With SOGGA11-X, we obtain for KTlI2 [R-3m] a K0 of 14 GPa.
With r²SCAN, we obtain for PtNiCu3Al5 [Cm] a mean distance d_avg of the 11 nearest atoms from the Pt site of 2.626 Å.
With PET-OMAD-S (machine-learned potential), we obtain for wurtzite-derived Zn2PN3 (-2.4% [100] uniaxial strain) a mean atomic volume of 10.3 A^3/atom.
Calculations on V3Pd7 [C2/m] (spins antiparallel between neighbouring (010) planes) with LDA yield an electronic density of states near the Fermi level (within about 0.4 eV) of 1.209 states/eV per atom and a maximum atom-resolved spin moment of 1.246 μB.
Calculations on K2Li4UO6 [P-3m1] with PBEsol+U+D3(BJ) (remark: doubtful) yield a CBM effective mass of 2.37 m_e.
Calculations on LaBiIn2O6 [Pmn21] with MACE-MPA-0 (machine-learned potential) yield a mean atomic volume of 14.3 A^3/atom.
With r2SCAN+D3(BJ), we obtain for C2H16Ga9N [P21] a CBM effective mass of 1.84 m_e.
Calculations on Y2Si2O7 [Fd-3m] (-1% [110] uniaxial strain) with r²SCAN (remark: doubtful) yield a hole effective mass (harmonic mean over directions) of 1.494 m_e.
Calculations on Sc2RhCu [Fm-3m] with GGA-PBEsol yield a mean atomic volume of 16.4 A^3/atom.
Calculations on Li2CdSiS2Se2 [Cc] (biaxially strained by -1.5% in the (001) plane) with HSE yield a calculated band-gap energy of 3.12 eV.
With r²SCAN, we obtain for AuNi2InSn4 [P-3m1] (biaxially strained by +1% in the (11-20) plane) an electronic density of states near the Fermi level (within about 0.2 eV) of 0.406 states/eV per atom, an energy relative to the unstrained structure of 1.792 meV per atom and a mean in-plane normal stress in the tension-positive convention of 1.381 GPa.
With MACE-MPA-0 (machine-learned potential), we obtain for W2CrMn [Fm-3m] (on the lattice of V2CrMn) a K0 of 502 GPa.
Calculations on Cu4Ge2TeSSe4 [Cm] with r²SCAN yield a mean atomic volume of 21.8 A^3/atom.
Calculations on Ag2CuSnTe4 [Ama2] with GGA-PBEsol yield a formation energy of -0.07 eV per atom.
Calculations on Fe4CoNi3 [P4/mmm] with EAM (force field) yield a GH of 49.82 GPa, a Hill-averaged Young's modulus of 133.6 GPa, a C11 of 255.2 GPa, a C12 of 37.12 GPa, a C13 of 125.8 GPa and a C33 of 169.3 GPa.
With r²SCAN, we obtain for Ti2Ni7 [C2/m] a mean atomic volume of 11.6 A^3/atom.